Simulation summary

According to r²SCAN, Hf3Zr3Ir4Cu2 (space group C2/m) (remark: doubtful: the cell and its end members may not have kept one structure) has a formation energy referenced to the Cmmm phases of Zr3Ir2Cu and Hf3Ir2Cu of 3.616 meV/atom.